Relaxed structures from a DFT study of an N vacancy near the interface of Si3N4 on the polar faces of Al0.25Ga0.75N

They can include metastable forms and reference structures, such as a clean host or a free molecule. Learned potentials proposed many of the starting structures, and made any amorphous part.

A reaction's end (Al20Ga55H23N145Si50, charge +1), relaxed in r2SCAN:
293
Lattice="11.4786 0 0 -0.4415 11.4701 0 -0.3003 -0.2072 23.7841" pbc="T T T"
H 7.244 10.42 -0.001
N 10.131 1.19 0.401
N 0.083 6.596 0.532
N 6.71 2.066 0.623
N 0.795 3.427 0.666
N 9.192 4.424 0.654
N 1.677 0.434 0.845
N 6.194 5.109 0.811
N 2.141 8.875 0.821
N 10.586 9.699 0.788
N 4.302 11.03 0.797
N 4.096 2.688 0.918
N 3.167 5.786 0.888
N 8.353 7.432 0.908
N 5.268 8.061 0.906
N 7.448 10.487 0.986
Ga 8.705 2.519 1.115
Al 0.406 1.656 1.277
Ga 2.67 4.03 1.275
Ga 11.031 4.814 1.332
Ga 1.833 7.011 1.348
Ga 10.2 7.865 1.316
Al 9.247 10.965 1.288
Ga 6.479 0.275 1.443
Ga 3.386 0.916 1.417
Al 4.805 6.301 1.444
Al 0.873 10.2 1.364
Ga 7.929 5.647 1.477
Ga 7.005 8.668 1.525
Ga 3.899 9.299 1.52
Ga 5.746 3.414 1.7
N 8.741 2.502 3.134
N 0.358 1.741 3.201
N 10.993 4.814 3.248
N 9.233 10.93 3.201
N 2.604 4.034 3.292
N 1.763 7.097 3.339
N 10.137 7.843 3.272
N 0.883 10.084 3.278
N 6.529 0.238 3.358
N 3.492 0.953 3.37
N 7.862 5.571 3.384
N 4.85 6.333 3.365
N 6.964 8.627 3.434
N 3.908 9.318 3.43
N 5.715 3.36 3.539
Ga 1.686 0.443 3.907
Ga 10.096 1.244 3.883
Ga 0.842 3.502 3.909
Ga 9.225 4.274 3.907
Al 3.06 5.803 3.89
Ga 10.571 9.653 3.907
Ga 7.029 2.002 4.002
Ga 3.885 2.75 3.995
Al 6.131 5.123 4.05
Ga -0.009 6.587 3.956
Ga 8.368 7.372 3.979
Al 5.232 8.085 4.017
Al 2.143 8.847 3.981
Ga 7.466 10.441 3.962
Ga 4.337 11.146 4.037
N 10.099 1.234 5.841
N 3.011 5.83 5.821
N 1.699 0.458 5.872
N 7.005 1.952 5.932
N 3.901 2.75 5.927
N 0.793 3.537 5.871
N 9.266 4.286 5.86
N 6.127 5.068 5.905
N -0.02 6.548 5.908
N 8.353 7.369 5.907
N 5.203 8.132 5.89
N 2.168 8.847 5.879
N 10.547 9.655 5.856
N 7.426 10.46 5.906
N 4.377 11.131 5.978
Al 6.553 0.205 6.548
Ga 0.389 1.738 6.533
Ga 8.783 2.498 6.52
Ga 5.675 3.268 6.541
Ga 2.574 4.049 6.521
Al 10.999 4.791 6.493
Ga 7.906 5.563 6.504
Ga 4.772 6.329 6.533
Al 1.731 7.084 6.473
Ga 10.134 7.875 6.519
Ga 6.987 8.645 6.508
Al 3.897 9.364 6.519
Ga 0.839 10.143 6.541
Ga 9.221 10.92 6.523
Ga 3.456 0.963 6.564
N 6.539 0.21 8.44
N 11 4.783 8.391
N 7.843 5.55 8.431
N 1.733 7.088 8.364
N 6.951 8.624 8.445
N 3.925 9.327 8.406
N 3.426 0.999 8.52
N 0.42 1.697 8.505
N 8.767 2.498 8.452
N 5.636 3.281 8.492
N 2.615 4.002 8.477
N 4.828 6.315 8.481
N 10.117 7.908 8.458
N 0.852 10.189 8.508
N 9.217 10.914 8.475
Ga 9.213 4.308 9.029
Al 6.115 5.031 9.049
Ga -0.032 6.595 9.016
Ga 8.325 7.36 9.012
Al 5.224 8.09 9.033
Ga 10.096 1.23 9.109
Ga 6.985 1.994 9.096
Al 3.902 2.754 9.106
Ga 0.845 3.511 9.127
Ga 3.022 5.81 9.095
Ga 2.156 8.851 9.106
Ga 7.435 10.406 9.087
Ga 4.31 11.129 9.071
Al 1.72 0.451 9.161
Ga 10.565 9.691 9.181
N 9.198 4.306 10.948
N 6.13 4.996 10.941
N -0.017 6.636 10.938
N 8.343 7.38 10.918
N 5.208 8.081 10.917
N 3.904 2.76 11.003
N 2.963 5.833 11.04
N 7.429 10.407 11.046
N 4.261 11.044 11.008
N 1.687 0.45 11.084
N 10.071 1.289 11.051
N 7.039 1.975 11.065
N 0.819 3.487 11.126
N 2.177 8.801 11.072
N 10.558 9.751 11.199
Ga 10.97 4.862 11.524
Ga 6.461 0.162 11.598
Al 8.787 2.573 11.578
Ga 5.67 3.225 11.637
Ga 7.863 5.616 11.576
Ga 4.783 6.263 11.559
Ga 10.099 7.897 11.596
Ga 6.979 8.591 11.563
Al 3.924 9.261 11.608
Ga 3.474 0.964 11.713
Al 0.354 1.699 11.653
Al 1.668 7.067 11.672
Ga 2.604 4.049 11.79
Ga 9.129 11.019 11.757
Ga 0.942 10.114 11.862
H 0.238 1.491 13.231
H 3.712 1.121 13.293
N 6.077 0.001 13.43
N 8.93 2.94 13.384
N 10.788 5.198 13.446
N 6.964 8.275 13.449
N 8.067 5.767 13.49
N 4.997 6.095 13.459
N 1.387 7.154 13.542
N 9.983 7.816 13.488
N 4.047 8.685 13.556
N 5.566 3.133 13.737
N 2.951 4.252 13.669
N 9.005 -0.008 13.804
N 1.573 9.839 13.811
H -0.02 4.534 13.867
Si 9.139 4.562 13.927
H 4.256 9.62 13.947
H 6.539 3.378 13.957
Si 8.384 7.411 13.997
Si 5.473 7.608 14.041
Si -0.221 6.84 14.105
Si 4.549 4.644 14.225
H 0.438 2.645 14.281
Si 2.372 8.345 14.317
H 9.308 10.969 14.352
Si 5.585 1.334 14.458
Si 6.942 11.177 14.493
Si 8.82 1.717 14.564
N 0.543 3.382 14.992
Si 2.165 3.88 15.128
Si 0.899 10.614 15.106
N 7.244 1.378 15.156
N 1.521 0.813 15.416
N 10.668 10.649 15.512
N 9.194 4.321 15.597
N 3.348 2.724 15.749
N 8.448 7.852 15.704
N 4.636 0.455 15.791
N 10.081 1.835 15.761
N 5.663 7.644 15.754
N 6.571 10.169 15.798
N -0.386 6.792 15.858
Si 10.61 3.456 16.012
N 4.696 4.819 15.965
N 2.786 8.048 16.012
Si -0.118 0.807 16.124
Si 3.01 1.167 16.204
H 9.042 5.12 16.197
N 1.944 5.242 16.247
Si 7.013 8.573 16.287
Si 9.799 7.587 16.725
Si 4.345 7.917 16.75
N 1.278 10.028 16.75
Si 5.24 10.848 16.782
Si 4.519 3.336 16.866
H 6.39 2.048 16.962
Si 0.499 5.757 16.994
Si 3.424 5.374 17.069
Si -0.374 10.196 17.131
N 4.229 9.561 17.407
N 11.073 4.21 17.453
Si 2.492 9.172 17.47
N 5.667 2.356 17.618
H 6.79 6.065 17.689
N -0.162 0.311 17.849
N 10.296 8.911 17.768
N 2.605 1.319 17.883
N 9.395 6.443 17.924
N 6.796 0.098 18.048
N 4.029 6.689 17.958
N 7.046 8.738 18.003
N 3.474 3.99 18.092
H 1.929 0.64 18.21
H 8.73 2.163 18.36
N 0.613 6.753 18.439
Si 7.923 6.015 18.627
Si 7.326 10.331 18.717
N 9.592 2.207 18.899
Si 2.684 2.715 18.876
Si 10.036 3.889 18.864
Si 5.884 1.257 19.03
N 8.338 4.441 19.149
Si 10.28 0.671 19.209
Si 10.566 6.515 19.201
N 2.086 8.892 19.224
N 8.929 10.644 19.295
Si 10.093 9.298 19.46
Si 6.468 8.104 19.566
Si 4.247 6.254 19.674
Si 1.6 7.291 19.802
N 4.901 -0.043 19.866
N 1.299 3.019 19.901
N 10.904 4.973 19.902
N 3.805 2.35 20.11
N 5.409 4.898 20.058
N 2.542 5.859 20.143
N 7.504 6.87 20.097
N 4.863 7.894 20.13
N 6.449 2.461 20.244
N 9.916 7.777 20.156
N 6.587 9.739 20.161
Si 7.13 4.064 20.27
Si 1.099 4.665 20.446
N -0.057 9.931 20.416
Si 1.674 10.124 20.5
Si 4.736 9.703 20.648
N 2.084 0.413 20.699
Si 4.963 3.359 20.679
Si 3.757 0.804 20.801
N 10.821 0.902 20.919
H -0.461 10.722 20.934
Si 0.903 1.673 21.023
Si 8.715 7.383 21.306
N 0.715 7.356 21.428
H 0.139 8.197 21.396
N 3.103 9.869 21.569
H 7.451 0.872 21.713
Si 7.216 10.038 21.761
N 8.242 0.262 21.95
N 7.415 4.432 21.986
N 0.725 4.746 22.15
N 9.585 6.062 22.219
N 8.227 8.751 22.168
Si 9.666 1.242 22.28
N 9.925 3.022 22.301
N 5.512 9.984 22.28
N 4.335 0.882 22.421
N 4.921 3.556 22.386
H 5.487 6.204 22.43
H 2.768 3.472 22.499
Si -0.131 6.208 22.499
H 2.438 2.805 22.554
Si 0.205 3.206 22.705
Si 8.971 4.456 22.657
Si 5.931 4.856 22.822
Si 4.074 10.698 22.837
Si 4.872 2.161 23.349
H 10.222 9.461 23.548
H 1.939 8.647 23.584
H 7.996 7.376 23.678
H 4.985 7.932 23.671

A reaction's end (Al20Ga55H23N145Si50, charge +1), relaxed in r2SCAN:
293
Lattice="11.4786 0 0 -0.4415 11.4701 0 -0.3003 -0.2072 23.7841" pbc="T T T"
H 7.24 10.429 0.003
N 10.128 1.194 0.415
N 0.08 6.598 0.534
N 6.682 2.072 0.616
N 0.794 3.432 0.68
N 9.185 4.422 0.656
N 6.175 5.109 0.808
N 10.563 9.698 0.831
N 4.289 11.031 0.793
N 1.661 0.443 0.908
N 4.054 2.696 0.896
N 3.155 5.8 0.907
N 8.341 7.429 0.909
N 5.26 8.067 0.912
N 2.131 8.879 0.853
N 7.437 10.494 0.991
Ga 8.689 2.521 1.118
Al 0.391 1.67 1.307
Ga 2.656 4.045 1.276
Ga 11.022 4.819 1.337
Ga 10.186 7.86 1.33
Al 9.234 10.972 1.31
Ga 6.464 0.281 1.44
Ga 3.38 0.921 1.429
Ga 1.822 7.018 1.369
Al 0.855 10.196 1.402
Ga 7.913 5.644 1.473
Al 4.795 6.308 1.451
Ga 6.998 8.673 1.528
Ga 3.893 9.305 1.531
Ga 5.72 3.415 1.69
N 8.728 2.505 3.137
N 0.342 1.75 3.223
N 9.22 10.936 3.218
N 2.594 4.038 3.297
N 10.983 4.819 3.253
N 10.126 7.842 3.284
N 0.871 10.085 3.306
N 6.518 0.241 3.357
N 3.486 0.957 3.38
N 7.851 5.572 3.382
N 4.842 6.337 3.372
N 1.751 7.1 3.356
N 6.955 8.63 3.437
N 3.901 9.322 3.441
N 5.699 3.362 3.531
Ga 1.677 0.449 3.915
Ga 10.082 1.249 3.897
Ga 0.833 3.51 3.92
Ga 9.214 4.277 3.909
Al 3.052 5.806 3.895
Ga 10.557 9.654 3.921
Ga 7.014 2.006 4.001
Ga 3.873 2.756 4.002
Al 6.12 5.123 4.049
Ga -0.02 6.588 3.968
Ga 8.356 7.371 3.983
Al 5.225 8.088 4.024
Al 2.136 8.849 3.996
Ga 7.453 10.445 3.969
Ga 4.33 11.15 4.046
N 3.005 5.832 5.826
N 1.692 0.462 5.88
N 10.09 1.236 5.852
N 6.995 1.954 5.932
N 3.893 2.752 5.933
N 0.786 3.541 5.88
N 9.258 4.288 5.862
N 6.12 5.067 5.905
N -0.028 6.549 5.917
N 8.344 7.37 5.911
N 5.196 8.133 5.896
N 2.162 8.848 5.891
N 10.538 9.656 5.867
N 7.417 10.462 5.912
N 4.37 11.133 5.985
Ga 0.382 1.741 6.54
Ga 8.774 2.501 6.525
Ga 5.668 3.269 6.545
Ga 2.567 4.051 6.528
Al 10.991 4.792 6.5
Ga 7.898 5.564 6.506
Ga 4.767 6.329 6.535
Al 1.725 7.085 6.48
Ga 10.126 7.875 6.526
Ga 6.981 8.646 6.513
Al 3.892 9.365 6.526
Ga 0.832 10.145 6.548
Ga 9.212 10.922 6.531
Al 6.545 0.208 6.553
Ga 3.449 0.966 6.571
N 6.535 0.211 8.445
N 10.994 4.783 8.396
N 7.838 5.551 8.433
N 1.728 7.088 8.369
N 6.946 8.624 8.45
N 3.921 9.328 8.411
N 3.421 0.999 8.525
N 0.415 1.697 8.51
N 8.761 2.499 8.456
N 5.631 3.281 8.495
N 2.61 4.003 8.482
N 4.824 6.315 8.484
N 10.112 7.908 8.463
N 0.847 10.189 8.514
N 9.212 10.914 8.48
Ga 9.208 4.308 9.032
Ga -0.037 6.595 9.02
Ga 8.321 7.36 9.016
Al 5.22 8.09 9.036
Ga 10.091 1.231 9.112
Ga 6.98 1.995 9.1
Al 3.897 2.754 9.11
Ga 0.84 3.511 9.131
Al 6.11 5.031 9.052
Ga 3.018 5.81 9.098
Ga 2.152 8.851 9.109
Ga 7.43 10.406 9.091
Ga 4.305 11.13 9.075
Al 1.715 0.451 9.166
Ga 10.56 9.691 9.186
N 9.196 4.305 10.949
N 6.128 4.995 10.943
N -0.019 6.635 10.941
N 8.341 7.378 10.921
N 5.206 8.081 10.919
N 3.901 2.759 11.007
N 2.961 5.833 11.042
N 7.428 10.407 11.048
N 4.258 11.044 11.011
N 1.685 0.45 11.089
N 10.068 1.289 11.054
N 7.037 1.974 11.067
N 0.817 3.487 11.129
N 2.176 8.8 11.073
N 10.556 9.75 11.202
Ga 10.967 4.86 11.524
Ga 6.46 0.161 11.6
Al 8.784 2.572 11.579
Ga 5.668 3.224 11.638
Ga 7.86 5.614 11.577
Ga 4.781 6.263 11.56
Ga 10.097 7.896 11.597
Ga 6.978 8.591 11.563
Al 3.922 9.261 11.61
Ga 3.471 0.964 11.717
Al 0.351 1.699 11.656
Al 1.667 7.066 11.673
Ga 2.602 4.049 11.792
Ga 9.127 11.019 11.76
Ga 0.941 10.113 11.864
H 0.234 1.495 13.235
H 3.712 1.121 13.296
N 6.08 -0.001 13.431
N 8.93 2.939 13.384
N 10.788 5.193 13.447
N 6.967 8.273 13.448
N 8.067 5.761 13.49
N 4.999 6.095 13.459
N 1.388 7.15 13.542
N 9.984 7.81 13.49
N 4.05 8.683 13.555
N 5.569 3.131 13.737
N 2.953 4.251 13.67
N 9.008 -0.008 13.803
N 1.579 9.835 13.808
H -0.019 4.529 13.867
Si 9.14 4.559 13.93
H 4.257 9.618 13.948
H 6.543 3.378 13.955
Si 8.384 7.405 13.995
Si 5.477 7.607 14.041
Si -0.219 6.834 14.104
Si 4.553 4.643 14.224
H 0.44 2.648 14.285
Si 2.376 8.341 14.315
H 9.313 10.969 14.351
Si 5.59 1.334 14.458
Si 6.947 11.175 14.492
Si 8.824 1.716 14.564
N 0.546 3.383 14.998
Si 2.17 3.879 15.129
Si 0.905 10.613 15.1
N 7.248 1.377 15.156
N 1.53 0.812 15.408
N 10.674 10.652 15.501
N 9.197 4.319 15.6
N 3.356 2.724 15.747
N 8.447 7.837 15.702
N 4.644 0.456 15.79
N 10.084 1.836 15.759
N 5.67 7.642 15.752
N 6.58 10.167 15.797
N -0.384 6.781 15.855
Si 10.612 3.456 16.017
N 4.703 4.818 15.963
N 2.792 8.043 16.009
Si -0.111 0.808 16.116
Si 3.016 1.166 16.198
H 9.039 5.117 16.2
N 1.951 5.241 16.249
Si 7.019 8.57 16.287
Si 9.799 7.572 16.717
Si 4.354 7.916 16.747
N 1.28 10.023 16.744
Si 5.249 10.849 16.779
Si 4.528 3.336 16.863
H 6.401 2.049 16.96
Si 0.504 5.754 16.994
Si 3.433 5.373 17.069
Si -0.373 10.196 17.121
N 4.236 9.561 17.397
N 11.078 4.207 17.459
Si 2.5 9.169 17.457
N 5.678 2.359 17.617
H 6.802 6.054 17.698
N 10.285 8.907 17.739
N -0.158 0.313 17.836
N 2.607 1.316 17.874
N 9.404 6.436 17.929
N 6.805 0.101 18.045
N 4.041 6.687 17.956
N 7.057 8.739 18.002
N 3.483 3.988 18.09
H 1.927 0.64 18.2
H 8.751 2.16 18.378
N 0.62 6.757 18.433
Si 7.934 6.006 18.636
Si 7.335 10.335 18.715
N 9.612 2.205 18.919
Si 2.69 2.712 18.866
Si 10.053 3.888 18.88
Si 5.893 1.26 19.029
Si 10.303 0.668 19.214
N 8.353 4.436 19.17
Si 10.579 6.513 19.205
N 2.121 8.877 19.207
N 8.939 10.647 19.29
Si 10.091 9.291 19.422
Si 6.484 8.104 19.566
Si 4.261 6.259 19.671
Si 1.616 7.289 19.789
N 4.917 -0.045 19.858
N 1.314 3.021 19.901
N 10.929 4.975 19.912
N 3.811 2.342 20.097
N 5.417 4.9 20.057
N 2.556 5.861 20.137
N 7.515 6.869 20.102
N 4.879 7.895 20.127
N 9.926 7.782 20.153
N 6.603 9.74 20.162
N 6.444 2.462 20.251
Si 7.131 4.058 20.279
N -0.034 9.946 20.291
Si 1.129 4.666 20.451
Si 1.693 10.117 20.462
Si 4.75 9.704 20.644
N 2.1 0.403 20.674
Si 4.951 3.365 20.675
Si 3.768 0.797 20.787
H -0.441 10.714 20.842
N 10.854 0.9 20.935
Si 0.943 1.672 21.026
Si 8.728 7.383 21.307
N 0.722 7.356 21.419
H 0.117 8.174 21.362
N 3.12 9.865 21.548
H 7.468 0.874 21.726
Si 7.231 10.039 21.763
N 8.261 0.264 21.95
N 7.407 4.414 22.001
N 0.775 4.743 22.161
N 9.597 6.051 22.213
N 8.24 8.75 22.173
Si 9.686 1.242 22.288
N 9.956 3.023 22.308
N 5.523 9.992 22.279
N 4.32 0.879 22.413
N 4.858 3.574 22.379
H 5.49 6.206 22.425
Si -0.115 6.203 22.5
H 0.474 9.947 22.574
Si 0.243 3.21 22.718
Si 8.974 4.449 22.66
Si 5.909 4.851 22.819
Si 4.076 10.696 22.83
H 0.678 10.584 22.921
Si 4.826 2.173 23.334
H 1.92 8.652 23.618
H 10.203 9.462 23.593
H 7.989 7.379 23.68
H 4.976 7.936 23.676

A reaction's end (Al20Ga55H23N145Si50, charge +1), relaxed in r2SCAN:
293
Lattice="11.4786 0 0 -0.4415 11.4701 0 -0.3003 -0.2072 23.7841" pbc="T T T"
H 7.324 10.342 0.013
N 10.202 1.188 0.424
N 0.082 6.617 0.534
N 0.765 3.463 0.743
N 9.204 4.429 0.676
N 7.03 1.995 0.777
N 6.165 5.07 0.784
N 2.162 8.904 0.823
N 10.604 9.696 0.799
N 4.333 11.082 0.797
N 1.692 0.45 0.851
N 3.973 2.733 0.917
N 3.144 5.808 0.902
N 8.351 7.401 0.918
N 5.274 8.052 0.91
N 7.492 10.434 1.002
Ga 8.771 2.509 1.248
Al 0.423 1.654 1.326
Ga 10.186 7.874 1.332
Al 9.272 10.963 1.308
Ga 6.568 0.294 1.432
Ga 3.407 0.913 1.442
Ga 2.631 4.094 1.401
Ga 10.988 4.875 1.395
Al 4.801 6.28 1.449
Ga 1.837 7.052 1.362
Al 0.887 10.215 1.375
Ga 5.798 3.235 1.467
Ga 7.893 5.614 1.475
Ga 7.015 8.645 1.542
Ga 3.934 9.332 1.506
N 0.388 1.748 3.236
N 8.826 2.522 3.247
N 9.257 10.942 3.22
N 11.005 4.84 3.292
N 10.143 7.85 3.284
N 0.898 10.098 3.288
N 6.557 0.218 3.372
N 3.514 0.962 3.381
N 5.717 3.339 3.397
N 2.6 4.059 3.359
N 7.868 5.563 3.384
N 4.852 6.333 3.367
N 1.77 7.118 3.351
N 6.977 8.62 3.448
N 3.926 9.327 3.423
Ga 1.715 0.452 3.928
Ga 10.13 1.243 3.937
Al 3.068 5.829 3.917
Ga 10.586 9.661 3.92
Ga 7.037 2.016 3.957
Ga 3.933 2.766 3.977
Ga 0.842 3.511 3.952
Ga 9.238 4.291 3.956
Al 6.125 5.078 3.994
Ga 0.004 6.611 3.982
Ga 8.369 7.361 3.985
Al 5.243 8.083 4.016
Al 2.163 8.866 3.985
Ga 7.483 10.44 3.971
Ga 4.371 11.152 4.036
N 3.019 5.845 5.839
N 1.715 0.465 5.889
N 10.122 1.231 5.886
N 7.014 1.961 5.913
N 3.918 2.758 5.918
N 0.799 3.543 5.904
N 9.278 4.303 5.899
N 6.132 5.055 5.87
N -0.007 6.559 5.929
N 8.361 7.369 5.914
N 5.212 8.134 5.891
N 2.182 8.857 5.886
N 10.563 9.658 5.869
N 7.445 10.46 5.918
N 4.391 11.135 5.983
Al 6.569 0.215 6.537
Ga 8.788 2.502 6.519
Ga 5.691 3.266 6.535
Ga 2.591 4.054 6.522
Al 11.008 4.803 6.519
Ga 7.9 5.565 6.502
Ga 4.792 6.326 6.522
Al 1.742 7.098 6.487
Ga 10.14 7.88 6.529
Ga 6.997 8.648 6.508
Al 3.912 9.37 6.521
Ga 9.234 10.919 6.541
Ga 3.476 0.972 6.562
Ga 0.406 1.742 6.56
Ga 0.853 10.149 6.551
N 6.55 0.216 8.437
N 11.008 4.792 8.413
N 7.843 5.556 8.434
N 1.739 7.098 8.376
N 6.957 8.627 8.448
N 3.933 9.331 8.41
N 3.436 1.006 8.522
N 0.431 1.702 8.528
N 8.773 2.503 8.457
N 5.644 3.285 8.49
N 2.624 4.008 8.48
N 4.838 6.318 8.477
N 10.122 7.914 8.469
N 0.861 10.196 8.521
N 9.226 10.916 8.491
Ga 9.215 4.313 9.029
Al 6.12 5.035 9.049
Ga -0.025 6.604 9.025
Ga 8.329 7.364 9.015
Al 5.232 8.093 9.03
Ga 10.101 1.235 9.113
Ga 6.992 1.999 9.094
Al 3.912 2.76 9.103
Ga 0.855 3.519 9.134
Ga 3.031 5.816 9.09
Ga 2.166 8.859 9.112
Ga 7.441 10.409 9.085
Ga 4.321 11.136 9.064
Al 1.733 0.457 9.17
Ga 10.573 9.695 9.189
N 6.133 5.002 10.942
N -0.015 6.643 10.947
N 8.346 7.384 10.923
N 5.211 8.086 10.917
N 3.908 2.767 11.004
N 9.199 4.311 10.951
N 2.966 5.84 11.037
N 7.434 10.409 11.045
N 4.265 11.049 11.004
N 1.698 0.458 11.1
N 10.075 1.294 11.057
N 7.042 1.977 11.066
N 0.821 3.495 11.132
N 2.181 8.807 11.079
N 10.563 9.757 11.209
Ga 10.969 4.867 11.523
Ga 6.468 0.163 11.591
Al 8.788 2.577 11.577
Ga 5.676 3.232 11.634
Ga 7.864 5.621 11.576
Ga 4.785 6.269 11.553
Ga 10.1 7.903 11.601
Ga 6.982 8.596 11.563
Al 3.929 9.267 11.606
Ga 3.488 0.972 11.706
Al 0.357 1.707 11.655
Al 1.67 7.071 11.674
Ga 2.605 4.057 11.781
Ga 9.131 11.024 11.755
Ga 0.946 10.119 11.865
H 0.234 1.501 13.234
H 3.78 1.144 13.298
N 6.072 -0.018 13.419
N 8.925 2.942 13.385
N 10.781 5.2 13.449
N 8.062 5.77 13.493
N 4.993 6.101 13.454
N 1.382 7.154 13.545
N 9.979 7.82 13.495
N 6.961 8.28 13.452
N 4.042 8.687 13.557
N 5.56 3.14 13.73
N 2.941 4.261 13.66
N 8.995 -0.007 13.803
N 1.568 9.838 13.819
H -0.028 4.534 13.867
Si 9.133 4.564 13.928
H 4.252 9.623 13.947
H 6.531 3.381 13.963
Si 8.379 7.413 13.999
Si 5.469 7.611 14.038
Si -0.227 6.84 14.106
Si 4.542 4.649 14.212
H 0.425 2.644 14.274
Si 2.368 8.345 14.313
Si 5.557 1.325 14.425
H 9.296 10.967 14.35
Si 6.931 11.174 14.488
Si 8.803 1.715 14.558
N 0.532 3.377 14.991
N 7.223 1.376 15.14
Si 2.152 3.885 15.114
Si 0.884 10.605 15.111
N 1.502 0.806 15.404
N 10.653 10.639 15.522
N 9.185 4.319 15.598
N 3.338 2.727 15.727
N 8.44 7.853 15.71
N 4.62 0.447 15.774
N 10.064 1.83 15.761
N 5.654 7.643 15.753
N 6.56 10.168 15.796
N -0.397 6.789 15.861
Si 10.597 3.449 16.008
N 4.684 4.827 15.954
N 2.776 8.047 16.01
Si -0.134 0.802 16.118
Si 2.999 1.168 16.17
H 9.033 5.117 16.2
N 1.929 5.243 16.239
Si 7.002 8.573 16.288
Si 9.788 7.581 16.73
Si 4.339 7.92 16.748
Si 4.511 3.339 16.843
N 1.264 10.031 16.763
Si 5.228 10.851 16.772
H 6.372 2.041 16.924
Si 0.483 5.747 16.99
Si 3.413 5.383 17.053
Si -0.39 10.192 17.14
N 4.216 9.564 17.404
N 11.062 4.194 17.456
Si 2.482 9.162 17.459
N 5.657 2.353 17.589
H 6.785 6.06 17.672
N 2.584 1.331 17.842
N 10.283 8.906 17.781
N -0.192 0.309 17.855
N 9.384 6.433 17.926
N 6.797 0.103 18.038
N 4.008 6.695 17.956
N 7.025 8.734 18.006
N 3.457 3.994 18.068
H 1.976 0.608 18.196
H 8.682 2.175 18.366
N 0.591 6.734 18.439
Si 7.904 6.012 18.624
Si 7.299 10.323 18.718
Si 2.681 2.717 18.834
N 9.551 2.202 18.895
Si 10.014 3.883 18.861
Si 5.888 1.27 19.016
Si 10.217 0.658 19.189
N 8.333 4.445 19.157
Si 10.548 6.496 19.209
N 2.07 8.857 19.212
N 8.904 10.627 19.315
Si 10.074 9.278 19.472
Si 6.446 8.104 19.575
Si 4.246 6.26 19.669
N 4.907 -0.037 19.838
Si 1.585 7.259 19.79
N 1.285 2.995 19.907
N 10.901 4.949 19.911
N 5.416 4.915 19.991
N 3.785 2.346 20.064
N 2.525 5.828 20.135
N 7.482 6.866 20.092
N 4.841 7.903 20.14
N 6.41 2.486 20.214
N 9.895 7.755 20.163
N 6.569 9.739 20.166
Si 7.116 4.06 20.268
N -0.072 9.887 20.444
N 2.066 0.359 20.502
Si 1.09 4.654 20.457
Si 1.67 10.065 20.472
Si 4.931 3.391 20.619
Si 3.731 0.782 20.725
Si 4.726 9.733 20.659
Si 0.886 1.545 20.763
N 10.796 0.906 20.907
H -0.47 10.659 20.983
Si 8.684 7.374 21.309
N 0.702 7.334 21.42
H 0.129 8.179 21.382
N 3.09 9.905 21.553
Si 7.2 10.06 21.762
N 8.26 0.261 22.009
N 7.376 4.388 21.995
N 0.733 4.741 22.169
N 9.563 6.045 22.22
N 8.19 8.747 22.156
H 7.45 0.797 22.342
H 0.86 2.063 22.308
N 9.947 3.022 22.326
N 4.744 3.675 22.299
N 5.489 10.097 22.267
N 4.117 0.951 22.385
Si 9.678 1.225 22.35
H 5.543 6.22 22.415
H 2.428 2.859 22.499
Si -0.153 6.221 22.513
Si 8.926 4.451 22.687
Si 5.876 4.837 22.815
Si 4.048 10.816 22.84
Si 0.102 3.342 22.854
Si 3.751 2.495 22.994
H 1.954 8.674 23.587
H 10.241 9.463 23.56
H 7.985 7.346 23.691
H 5 7.91 23.674
